Calculated properties

At the PET-MAD-S 1.6 (machine-learned potential) level, CdHgSTe (R3m) shows a mean atomic volume of 30.3 Å^3/atom.

According to PBEsol, Sr2SeSO6 (P-1) (2 + 2 superlattice) has a density of 4.385 g/cc, a mean nearest-neighbor separation of 1.822 angstrom, a cell length a of 4.415 angstrom, a b-axis length of 6.399 angstrom, a c-axis length of 10.70 angstrom and an average nearest-neighbor distance around S (CN = 3) of 1.543 angstrom.

At the PBE+D3(BJ) level, a two-dimensional structure of AsSbSe2Te (bilayer, 180° twist, Se on top of Te) shows a bilayer binding energy of 0.412 J/m^2.

According to PBE+D3(BJ), a two-dimensional structure of NbSSe (untwisted bilayer, Se facing a hollow of the other layer) has a DOS within ~0.2 eV of EF of 0.894 states/eV per atom and a bilayer binding energy of 0.566 J/m^2.

At the PBE level, ordered Na0.5Li0.5Ta0.5Nb0.5O3 (#146) (m/n superlattice, m = 1, n = 1) shows a mean atomic volume of 11.7 Å^3/atom.

According to LDA, a two-dimensional structure of NiBr2 has a total magnetic moment per atom of 0.67 Bohr magnetons per atom.

At the PET-MAD-S 1.6 (machine-learned potential) level, AlGaNP (#7) (m/n superlattice, m = 2, n = 2) shows an incompressibility of 114 GPa.

At the PBE+D3(BJ) level, a sheet of MoSTe (two layers, parallel, Te over S) (remark: doubtful) shows a work function Φ of 5.92 eV.

According to RPBE, BaSrMnWO6 (F-43m) (1 + 1 superlattice) has a total magnetic moment per atom of 0.48 Bohr magnetons per atom.

According to MACE-MPA-0 (machine-learned potential), SrBaHfSnO6 (P4/mmm) (2 + 2 superlattice) has an E_f of -2.93 eV per atom.

According to HSE06, a two-dimensional structure of MoS2 (bilayer, one layer rotated by 180°, S at the hollow site) has a calculated minimum direct energy gap of 2.382 eV.

At the LAK level, Fe2PtNi (P4/mmm) shows a total magnetic moment per atom of 1.77 Bohr magnetons per atom.

According to rev-vdW-DF2, PbSnF2I2 (#99) has a mean atomic volume of 26.1 Å^3/atom.

At the LDA level, CuInI4 (#156) shows a DOS within ~0.4 eV of EF of 0.778 states/eV per atom.

According to MACE-MPA-0 (machine-learned potential), Mn3Sn (#194) has an E_f of 0.09 eV per atom.

According to PBE+D3(BJ), a two-dimensional structure of PtSSe (two monolayers in the same orientation, selenium above selenium) has a calculated minimum direct energy gap of 0.898 eV.

At the MS2 level, ordered Cd0.25Mg0.25Zn0.5Se (#156) (remark: doubtful: it includes the strain energy of another functional's geometry) shows an E_f of -0.79 eV per atom.

At the PBE+D3(BJ) level, a two-dimensional structure of BeSiCS (bilayer, 180° twist, S on top of C) shows a bilayer binding energy of 0.277 J/m^2.

According to PET-OMat-S (machine-learned potential), Na2Sb2S3Te (Cm) has a Γ-point frequency of the computational cell's topmost phonon branch of 284.8 cm^-1.

At the PBE level, TiSnO4 (#113) (m/n superlattice, m = 2, n = 2) shows a density of 5.500 g/cc, a mean nearest-neighbor separation of 1.985 angstrom, a cell length a of 4.723 angstrom, a c-axis length of 6.241 angstrom, an average nearest-neighbor distance around Sn (CN = 6) of 2.082 angstrom and an average nearest-neighbor distance around Ti (CN = 6) of 1.988 angstrom.

According to EAM (force field), Fe4CoNiPt2 (Pmmm) (1 + 1 superlattice) has a mean atomic volume of 11.9 Å^3/atom.

At the MACE-MPA-0+D3(BJ) (machine-learned potential) level, a two-dimensional structure of SnSiCS (bilayer, one layer rotated by 180°, Sn directly above Sn) shows a bilayer binding energy of 0.241 J/m^2.

At the LDA level, MgSn2I3Br3 (#162) (m/n superlattice, m = 2, n = 2) (remark: doubtful) shows a direction-averaged hole mass mh (harmonic mean) of 0.532 m_0.

According to PBE, CoNiGe4 (#123) has a DOS within ~0.4 eV of EF of 0.339 states/eV per atom.